Crystal & Method & Remark & n-type SBH [eV] & p-type SBH [eV] \\
\hline
CdTe (110) contacted by IrGa & r2SCAN with HSE06 band edges & this method failed its lab check & 0.21 & 1.04 \\
Ti$_6$Ge$_5$ (011) [Ibam] on top of CsH (111) [Fm-3m] & r2SCAN+rVV10 with HSE06 band edges & this method failed a lab check: a barrier's change between two metals on one substrate & 2.60 & 0.62 \\
Fe$_2$B (101) [I4/mcm] on top of Cu$_3$PSe$_4$ (110) [Pmn2$_1$] & r2SCAN+rVV10 with HSE06 band edges & this method failed a lab check: a barrier's change between two metals on one substrate & 0.62 & 0.45 \\
LaSe (100) [Fm-3m] on top of Ba$_5$Nb$_4$O$_{15}$ (0001) [P-3m1] & r2SCAN+rVV10 with HSE06 band edges & this method failed a lab check: a barrier's change between two metals on one substrate & 0.50 & 3.60 \\